Calculated properties

1. ZnAl2Ba12 (space group I4/m): hybrid DFT (HSE06) calculated band gap 0.00 eV
2. MgTi2O4 (space group R3m), Se substituting for O (site 4 of 4), 1 in 16: DFT-PBEsol substitution energy E_sub 5.04 eV
3. (101) AlNiScN surface (space group P4/nmm), 9.4 Å thin film: hybrid DFT (HSE06) density of electronic states g(E) within roughly 0.2 eV on either side of the Fermi level 0.323 states/eV per atom
4. MgBi2O6 (space group P42/mnm), (001) surface, 14.7 Å film: GW (G0W0@r2SCAN) calculated band gap 1.93 eV [measured: bulk MgBi2O6 (P42/mnm): optical gap 1.61 eV (diffuse reflectance)]
5. In3AgAuPdY3 (space group P3), neutral antisite In on the Y sublattice (In(Y)), 27-atom simulation cell: DFT (r2SCAN) density of electronic states g(E) within roughly 0.4 eV on either side of the Fermi level 0.411 states/eV per atom
6. Ru2B3 (space group P63/mmc), Au substituting for Ru, 1 in 16: DFT (r2SCAN) density of electronic states g(E) within roughly 0.4 eV on either side of the Fermi level 0.223 states/eV per atom
7. HgCdZnS3 (space group Cc): DFT (r2SCAN) volume 23.4 Å³ per atom
8. ordered In0.25Ga0.75Se (space group P2/m), free-standing 2D crystal, 1-layer slab: r2SCAN-L (remark: doubtful) E_vac − E_CBM 3.91 eV
9. VTi2Hf2Se10 (space group C2/m): r2SCAN+D3(BJ)-ATM density of electronic states g(E) within roughly 0.4 eV on either side of the Fermi level 0.293 states/eV per atom, spin polarization ratio near the Fermi energy 51.52 %, maximum spin magnetic moment on a single atom 1.467 μ_B
10. YTaN2O (space group Ima2): DFT (r2SCAN) incompressibility 219 GPa
11. Rh4PtGa5 (space group P4/mmm), (110) surface, 6.2 Å film: GAM electron work function 4.51 eV
12. (110) ZnIr4Fe surface (space group P4/mmm), 7.6 Å thin film: DFT (r2SCAN) (remark: not the ground state; doubtful) surface formation energy 2.68 J/m²
13. ordered In4.5Ga0.5Sn (space group P4/mmm), neutral Ga self-interstitial (Ga(i)), 24-atom simulation cell: SCAN+rVV10 (remark: doubtful: a label or description may not fit the structure that was computed) density of electronic states g(E) within roughly 0.4 eV on either side of the Fermi level 0.422 states/eV per atom
14. Cu6Pd6La (space group C2/m), neutral Pd vacancy defect (Vac(Pd)) (site 2 of 3), 26-atom simulation cell: r2SCAN+SOC density of electronic states g(E) within roughly 0.4 eV on either side of the Fermi level 0.310 states/eV per atom
15. Sr2Sc2Ag2Te3Se3 (space group Amm2): DFT (r2SCAN) D_calc 5.657 g/cm3, average nearest-neighbor distance 2.780 angstrom, a-axis lattice constant 10.85 angstrom, unit-cell parameter b 4.218 angstrom, unit cell dimension c 14.12 angstrom, average distance from Te to its 3 nearest neighbors 2.895 angstrom
16. (110) NiCo3Mn4 surface (space group P4/mmm), 8.0 Å thin film: DFT-PBEsol surface formation energy 2.60 J/m²
17. (100) Sn4FeMn surface (space group I422), 9.7 Å thin film: HISS (remark: doubtful) electron work function 4.35 eV
18. CoTeS (space group P3m1): r2SCAN+rVV10 density of electronic states g(E) within roughly 0.2 eV on either side of the Fermi level 0.465 states/eV per atom, Fermi velocity averaged over the Fermi surface 5.251 10⁵ m/s
19. Zn4Pt4La3 (space group C2/m), Ni-on-Zn substitution (Ni(Zn)), 1-in-12 replacement: hybrid DFT (HSE06) substitution energy E_sub 0.82 eV
20. Co3RuNb2 (space group P6_3/mmc): PET-OMat-S (machine-learned potential) wavenumber of the lowest-lying optical phonon at the Brillouin zone centre (negative if imaginary) 54.04 cm⁻¹
21. SnRh2Y (space group P6_3/mmc): HSE12 density of electronic states g(E) within roughly 0.4 eV on either side of the Fermi level 0.446 states/eV per atom
22. (100) MnSr2O3F surface (space group P4/nmm), 9.5 Å thin film: hybrid DFT (HSE06) (remark: not the ground state; doubtful) calculated band gap 1.04 eV
23. (010) PdSrBa2 surface (space group Immm), 6.1 Å thin film: hybrid DFT (HSE06) (remark: doubtful: it includes the strain energy of another functional's geometry) surface formation energy 0.34 J/m²
24. MoNbV2Te8 (space group Pmm2), neutral vanadium vacancy defect (Va(V)) (site 2 of 2), 24-atom simulation cell: r2SCAN+rVV10 average nearest-neighbor outward relaxation at the defect site 0.006 angstrom, largest atomic shift in the host crystal 0.098 angstrom
25. Sn3CdPb2S6 (space group P-1), Zn-on-Cd substitution (Zn(Cd)), 1-in-4 replacement: PET-OMAD-S (machine-learned potential) substitution energy E_sub 0.11 eV
26. TaLa6O12 (space group R-3): DFT (r2SCAN) a-axis lattice constant 10.33 angstrom, unit cell dimension c 9.917 angstrom
27. ZnTi4Ge7 (space group I-4m2), Si-on-Ge substitution (Si(Ge)) (site 3 of 5), doped with 3.57% silicon: DFT (r2SCAN) density of electronic states g(E) within roughly 0.4 eV on either side of the Fermi level 0.377 states/eV per atom
28. NbHfN2 (space group Pbcm): MACE-MPA-0 (machine-learned potential) incompressibility 311 GPa
29. (110) GaIrFeHf surface (space group F-43m), 4.3 Å thin film: hybrid DFT (HSE06) (remark: doubtful: this k-mesh is coarse for a metal) electron work function 4.06 eV
30. BP (space group P4_2/mnm): PET-MAD-S 1.6 (machine-learned potential) incompressibility 157 GPa [measured: BP (F-43m): bulk modulus 172 GPa]
31. Al3CuRu (space group I4mm), neutral Cu vacancy defect (Vac(Cu)), 25-atom supercell, referenced to the pure elements: PET-MAD-S 1.6 (machine-learned potential) energy of formation 0.75 eV
32. ZnRh4Ge2 (space group P4/mmm), In-on-Zn substitution (In(Zn)), 1-in-4 replacement: SevenNet-l3i5 (machine-learned potential) substitution energy E_sub 1.04 eV